BaNbSbO6 (space group P312, trigonal) was studied in DFT-PBE (remark: doubtful: the cell and its end members may not have kept one structure), where its mixing enthalpy with respect to P-31m BaSb2O6 and P-31m BaNb2O6 equals 37.85 meV atom⁻¹.